Compound, Functional, Remark, Result
3C-Ag (111)/monoclinic Bi2Se3O10 (110) interface, r2SCAN+rVV10, this method failed a lab check: work of separation, ideal work of separation (W_sep) 0.451 J m⁻²
molybdenum ditelluride/mercuric iodide vdW heterojunction, r2SCAN+rVV10 with HSE06 band edges, -, conduction band lineup (MoTe2 measured from HgI2) 0.133 eV
tetragonal Zr3GeO8 (001)/scheelite hafnium germanate (001) interface, r2SCAN+rVV10, -, ideal work of separation (W_sep) 2.91 J m⁻²; shortest film–substrate distance 2.17 Å; interface dipole Δ 0.222 eV
orthorhombic dinickel silicide (100)/cubic Ba3SnO (111) interface, r2SCAN+rVV10, -, ideal work of separation (W_sep) 2.47 J m⁻²; shortest film–substrate distance 2.54 Å; work function of Ni2Si minus that of Ba3SnO 2.18 eV
tetragonal niobium arsenide (101)/silicon carbide (110) (F-43m) interface, r2SCAN+rVV10 with HSE06 band edges, this method failed a lab check: a barrier's change between two metals on one substrate, electron barrier height 0.529 eV; hole barrier height 1.69 eV
Fd-3m CoCr2O4(111) on P63/mmc MoSe2(0001), r2SCAN+rVV10, -, shortest film–substrate distance 2.64 Å; interface dipole Δ 0.426 eV
rhombohedral copper gallium oxide (01-12)/orthorhombic Sr2In2O5 (100) interface, r2SCAN+rVV10, -, shortest film–substrate distance 1.86 Å
cubic scandium trialuminide (110)/cubic thallium bromide (110) interface, r2SCAN+rVV10 with HSE06 band edges, this method failed a lab check: a barrier's change between two metals on one substrate, electron barrier height -0.197 eV; hole barrier height 2.05 eV
"tetragonal AlInP2 (100) [zincblende (110)]/tetragonal Cs2HgO2 (101) interface, lattice match 4", r2SCAN+rVV10, -, ideal work of separation (W_sep) 0.356 J m⁻²; shortest film–substrate distance 2.08 Å; interface dipole Δ 1.93 eV
"Cmc21 Sr2Nb2O7(010) on P42/mnm SnO2(110), fit 2", r2SCAN+rVV10 with HSE06 band edges, -, valence band lineup (Sr2Nb2O7 measured from SnO2) 0.630 eV; conduction band lineup (Sr2Nb2O7 measured from SnO2) 1.83 eV
"trigonal tantalum hemicarbide (01-11)/CuAu-type NbIr (100) interface, lattice match 3", r2SCAN+rVV10, -, ideal work of separation (W_sep) 4.57 J m⁻²; shortest film–substrate distance 2.11 Å; work function of Ta2C minus that of NbIr 0.0454 eV
face-centered cubic palladium (100)/cubic scandium oxide (110) interface, r2SCAN+rVV10 with HSE06 band edges, this method failed a lab check: a barrier's change between two metals on one substrate, electron barrier height 2.90 eV; hole barrier height 2.79 eV